When Br1 Cd1 H1 O1 [P6$_3$mc] (+4.5% biaxial strain in the (0001) plane) is calculated with r2SCAN+D3(BJ), the min. optical phonon freq. at Γ (imag. as negative) is 42.22 cm⁻¹, the ε$_∞$ (isotropic average) is 3.914, the zero-frequency electronic refractive index (directional average) is 1.978 and the birefringence n$_∥$ − n$_⊥$ relative to the optic axis is -0.025.

When NbVB8 [C2/m] (at 6 GPa) is calculated with CHGNet 0.3.0 (machine-learned potential), the min. optical phonon freq. at Γ (imag. as negative) is 114.2 cm⁻¹.